DFT results

1. pyrite-type SnO2 (space group Pa-3), Sb substituting for Sn, 1 in 8: optB88-vdW (remark: doubtful: it includes the strain energy of another functional's geometry) substitution energy 1.4 eV
2. Ge3N4 (space group I-43d, cubic), sulfur atom occupying a nitrogen lattice site (S_N), 1 out of 16: PBE+D3 (remark: doubtful: it includes the strain energy of another functional's geometry) substitution energy 2.4 eV
3. Cd3SSe2 (space group Cm, monoclinic), phosphorus atom occupying a sulfur lattice site (P_S) (site 1 of 2), 1 out of 6: PBEsol substitution energy 2.2 eV
4. ordered Ag2S0.5Se0.5 (space group Amm2, orthorhombic), bismuth atom occupying a sulfur lattice site (Bi_S), 1 out of 4: PBE+D3(BJ) (remark: doubtful: it includes the strain energy of another functional's geometry) substitution energy 1.5 eV
5. TaWTe4 (space group P-6m2, hexagonal), antimony atom occupying a tungsten lattice site (Sb_W), 1 out of 4: r²SCAN (remark: doubtful: it includes the strain energy of another functional's geometry) substitution energy 2.4 eV
6. GeSi2N4 (space group Cc), In substituting for Ge, 1 in 4: PBE (remark: doubtful: it includes the strain energy of another functional's geometry) substitution energy 2.5 eV
7. sylvanite (AuAgTe4), manganese atom occupying a silver lattice site (Mn_Ag), 1 out of 4: SevenNet-l3i5 (machine-learned potential) substitution energy -0.1 eV
8. TaNbC (space group P3m1), B substituting for C, 1 in 9: SevenNet-l3i5 (machine-learned potential) substitution energy 0.6 eV